formula & space group & system & method & remark & result \\
\hline
Ti2Se & C2/m & - & DFT (LDA) & doubtful: it includes the strain energy of another functional's geometry & ΔEf -0.85 eV per atom \\
Hf5S7Se3 & Cm & atomically thin sheet, 2-layer & rVV10 & - & ionization potential 6.09 eV \\